Simulation summary

clean GaN(10-10) surface, surface Ga atom (bonded to 3 N, and to N of the adsorbate; 0.1 Å above the adsorbate-free surface's top heavy atom) beside the adsorbed product of the step SiMe3(NMe2) → SiMe3* + NMe2*, coverage 1.01 per nm²
functional: PBEsol ΔSCF on r²SCAN+rVV10 geometries
remark: its lab check passed, but had no case like this; its calibration, in a metal, may not carry over; the product may have lower forms
Ga 2p3/2 XPS binding energy referred to the vacuum level of the surface before adsorption and calibrated to a single measured peak: 1121.63 eV

Ir(111) slab with a p(2×2) array of O adatoms in threefold fcc positions (¼ monolayer), Ga atom (in C2H5Ga; bonded to C, and to O and 2 Ir of the surface) of reacted GaEt3 (split into C2H5Ga (on Ir and O), C2H5 (on O) and C2H5 (on Ir)), coverage 0.98 per nm²
functional: RPBE ΔSCF on r²SCAN+rVV10 geometries
remark: its lab check passed, but had no case like this; its calibration, in a metal, may not carry over; other products may be lower
Ga 2p3/2 BE (vs. E_F, one-point calibration to experiment): 1116.09 eV

OH-terminated β-Ga2O3(010) with 5.8 terminal and 5.8 bridging hydroxyls per nm², surface Ga atom (bonded to 4 O; 1.6 Å below the surface's top heavy atom; one of 4 alike)
functional: r²SCAN ΔSCF on r²SCAN+rVV10 geometries
remark: its lab check passed, but had no case like this; its calibration, in a metal, may not carry over
Ga 2p3/2 ionization potential (IP, relative to vacuum, aligned to one experimental line): 1122.52 eV

bare, unpassivated amorphous InGaZnO4, Ga atom (bonded to 3 Cl, and to 2 O of the surface) of intact adsorbed GaCl3, coverage 0.86 per nm²
functional: r²SCAN ΔSCF on r²SCAN+rVV10 geometries
remark: its lab check passed, but had no case like this; one small patch, and a learned potential made the glass; partly dissociated, with a bond stretched by over 18%; its calibration, in a metal, may not carry over
Ga 2p3/2 XPS binding energy referred to the vacuum level of the surface before adsorption and calibrated to a single measured peak: 1124.03 eV

pristine Mo(110), Ga atom (bonded to 4 Mo of the surface) of reacted GaCl3 (split into Ga (on Mo) and 3 × Cl (on Mo)), coverage 0.89 per nm²
functional: r²SCAN ΔSCF on r²SCAN+rVV10 geometries
remark: its lab check passed, but had no case like this; its calibration, in a metal, may not carry over; other products may be lower
Ga 2p3/2 BE (vs. E_F, one-point calibration to experiment): 1115.55 eV

bare Si(100) p(2×2) surface with tilted dimers, Ga atom (bonded to 3 C, and to Si of the surface) of intact adsorbed GaMe3, coverage 0.85 per nm²
functional: r²SCAN ΔSCF on r²SCAN+rVV10 geometries
remark: its lab check passed, but had no case like this; its calibration, in a metal, may not carry over; at best metastable, as a reacted form is lower
Ga 2p3/2 XPS binding energy referred to the vacuum level of the surface before adsorption and calibrated to a single measured peak: 1120.14 eV

pristine NiSi(010) in the Pnma setting with b as the smallest lattice parameter, Ga atom (in CH3Ga; bonded to C, and to 2 Ni and 2 Si of the surface) of reacted GaMe3 (split into CH3Ga (on Ni and Si) and 2 × CH3 (on Si)), coverage 0.89 per nm²
functional: r²SCAN ΔSCF on r²SCAN+rVV10 geometries
remark: its lab check passed, but had no case like this; the thin slab distorts; the surface is metastable, as it has a lower form; its calibration, in a metal, may not carry over; other products may be lower
Ga 2p3/2 BE (vs. E_F, one-point calibration to experiment): 1116.17 eV

bare Cu(111), Ga atom (bonded to C, and to 3 Cu of the surface) of intact adsorbed GaMe, coverage 1.14 per nm²
functional: RPBE ΔSCF on r²SCAN+rVV10 geometries
remark: its lab check passed, but had no case like this; its calibration, in a metal, may not carry over
Ga 2p3/2 BE (vs. E_F, one-point calibration to experiment): 1116.57 eV

pristine α-Al2O3(0001), Ga atom (in C4H10Ga; bonded to 2 C, and to 2 O of the surface) of reacted GaEt3 (split into C4H10Ga (on Al and O) and C2H5 (on Al)), coverage 0.73 per nm²
functional: r²SCAN ΔSCF on r²SCAN+rVV10 geometries
remark: its lab check passed, but had no case like this; its calibration, in a metal, may not carry over; other products may be lower
Ga 2p3/2 XPS binding energy referred to the vacuum level of the surface before adsorption and calibrated to a single measured peak: 1123.06 eV

gaseous chlorodimethylgallium (GaMe2Cl), Ga atom (bonded to 2 C and Cl), isolated molecule
functional: HSE06 ΔSCF on r²SCAN+rVV10 geometries
remark: its lab check passed, but lacked some of these elements; its calibration, in a metal, may not carry over
Ga 2p3/2 ionization potential (IP, relative to vacuum, aligned to one experimental line): 1124.25 eV

clean GaAs(110) surface, surface Ga atom (bonded to 3 As, and to Cl of the adsorbate; 0.3 Å below the adsorbate-free surface's top heavy atom) beside the adsorbed product of the step MoO2Cl2 → MoO2Cl* + Cl*, coverage 0.74 per nm²
functional: r²SCAN ΔSCF on r²SCAN+rVV10 geometries
remark: its lab check passed, but had no case like this; its calibration, in a metal, may not carry over; the product may have lower forms
Ga 2p3/2 XPS binding energy referred to the vacuum level of the surface before adsorption and calibrated to a single measured peak: 1122.05 eV

pristine Ru(0001), Ga atom (in C2H6Ga; bonded to 2 C, and to 3 Ru of the surface) of the adsorbed product of the step GaMe3 → GaMe2* + Me*, coverage 0.99 per nm²
functional: r²SCAN ΔSCF on r²SCAN+rVV10 geometries
remark: its lab check passed, but had no case like this; its calibration, in a metal, may not carry over; the product may have lower forms
Ga 2p3/2 BE (vs. E_F, one-point calibration to experiment): 1116.04 eV

amorphous HfO2 with 6.7 OH groups/nm², Ga atom (bonded to 3 C, and to O of the surface) of intact adsorbed GaMe3, coverage 0.84 per nm²
functional: HSE06 ΔSCF on r²SCAN+rVV10 geometries
remark: its lab check passed, but had no case like this; one small patch, and a learned potential made the glass; its calibration, in a metal, may not carry over
Ga 2p3/2 XPS binding energy referred to the vacuum level of the surface before adsorption and calibrated to a single measured peak: 1120.49 eV

(101) surface of α-cristobalite SiO2 with a single-silanol density of 4.9 nm⁻², Ga atom (in C2H8GaHfO3; bonded to 2 O and 2 C) of the adsorbed product of the step Hf-O-H* + GaMe3 → Hf-O-GaMe2* + CH4 (earlier: HfCl4 binds at O-H and loses Cl as HCl, then H2O replaces the grafted group's Cl with OH, releasing HCl (three times)), coverage 0.61 per nm²
functional: HSE06 ΔSCF on r²SCAN+rVV10 geometries
remark: its lab check passed, but had no case like this; its calibration, in a metal, may not carry over; the product may have lower forms
Ga 2p3/2 XPS binding energy referred to the vacuum level of the surface before adsorption and calibrated to a single measured peak: 1122.89 eV

non-crystalline Si3N4 functionalized with NH2 at 4.3 groups/nm² and NH at 4.3 groups/nm², Ga atom (bonded to 3 C, and to N of the surface) of intact adsorbed GaMe3, coverage 0.86 per nm²
functional: HSE06 ΔSCF on r²SCAN+rVV10 geometries
remark: its lab check passed, but had no case like this; one small patch, and a learned potential made the glass; the surface is metastable, as it has a lower form; its calibration, in a metal, may not carry over
Ga 2p3/2 XPS binding energy referred to the vacuum level of the surface before adsorption and calibrated to a single measured peak: 1120.23 eV